| formula | case | theory | remark | nearest Si neighbor distance of the Cl solute [Å] | nearest Ni neighbor distance of the Cl solute [Å] | nearest N neighbor distance of the Cl solute [Å] | net Bader charge of the Cl solute [e] | Voronoi volume of the Cl solute [Å3] |
|---|---|---|---|---|---|---|---|---|
| Cl substituting for Ni at the metastable form of the coincidence interface of Si-terminated NiSi2(111) with N-terminated TiN(111) | most stable site, one solute atom per 0.88 nm², matched at 7:12 surface cells, rotated by 10.9°, TiN strained by -2.8% and -2.8% | r²SCAN | an idealized interface, with no sites tried inside the TiN; the clean interface may be only metastable | 2.13 | 2.41 | 2.85 | -0.76 | 18.5 |